tetragonal TiNbAl2 in No. 119, Hg_Al defect (site 1 of 2), 1-in-18 replacement | WC | density of states within about 0.4 eV of the Fermi level: 0.663 states/eV per atom
tetragonal Ba3SrCa2 in No. 123, (110) surface plane, film 6.6 angstroms in thickness | WC (remark: doubtful) | work function: 1.15 eV
tetragonal Sr4Cu4Sb3As in No. 107 | r²SCAN | density of states within about 0.4 eV of the Fermi level: 0.098 states/eV per atom | energy of mixing from SrCuAs and SrCuSb in the P4/nmm structure: 0.930 meV/atom
Pd3As2 in Ibam, (010) surface, 20.5 Å film | r²SCAN | work function: 4.68 eV
CsRbMg2Bi2 in P4mm, neutral Bi vacancy (site 2 of 2), 48-atom cell, from the pure elements | PBEsol | defect formation energy: 2.82 eV
monoclinic InSbS2Se in No. 11, freestanding sheet, 2 layers thick | r2SCAN+D3(BJ)-ATM | cleavage energy: 0.41 J/m2
orthorhombic SnGeTe2 in No. 43, (100) surface plane, film 19.4 angstroms in thickness | HISS+SOC | calculated smallest direct gap: 0.569 eV
CsRb3Sr4Sb4 in I4mm | HSE06 | volume: 46.7 Å³/atom
B2 VRu in No. 221, Mn_V defect, 1-in-16 replacement | PBEsol | density of states within about 0.4 eV of the Fermi level: 1.362 states/eV per atom | spin polarisation near the Fermi level: -1.35 % | net spin moment of the cell: 4.186 μB | largest spin moment on one atom: 3.327 μB
CoTeMoO6, V_Co^0 defect in a sheet, calculated in a cell of 36 atoms | HISS (remark: not the ground state; doubtful) | ionization energy: 9.15 eV
NbW2 in Cmmm, (100) surface, 6.4 Å film | r2SCAN+rVV10 | calculated band gap: 0.00 eV
IrCo2Pt in P4/nmm | PBEsol | energy of formation: 0.05 eV/atom